compound	symmetry	theory	density of states within about 0.2 eV of the Fermi level [states/eV per atom]
Nb3S2Te4	#156	rev-vdW-DF2	1.166